DFT results

Crystal	Method	Remark	Result
Bi3Ta electrode on amorphous ZrO2	r²SCAN	a learned potential made the glass	separated-electrode WF 4.05 eV; ideal work of separation with unrelaxed surfaces 0.498 J/m2
CaO2H2(0001) (P-3m1)/TiO2(100) (P4_2/mnm) interface	r2SCAN+rVV10	-	work per unit area to separate the interface into two free surfaces 0.228 J/m2; shortest distance across the interface 1.93 Å; interface dipole -0.511 eV